Computed values

Q: What does DFT-r2SCAN give for Al5C3N in P6_3/mmc?
A: The volumetric mass density is 3.09 g/cm³, the energy above the lowest-energy combination of other phases is 46 meV per atom and the energy of cohesion is 5.56 eV per atom.
When Al5C3N (P63mc) is measured, the density is 3.039 g/cm³ (X-ray density, X-ray diffraction).

Q: What does r2SCAN+rVV10 give for CsNb3Sb3 in P-3m1?
A: The volumetric mass density is 6.81 g/cm³, the energy above the lowest-energy combination of other phases is 4 meV per atom, the energy of cohesion is 4.66 eV per atom and the density of states at the Fermi level is 0.62 per eV per atom.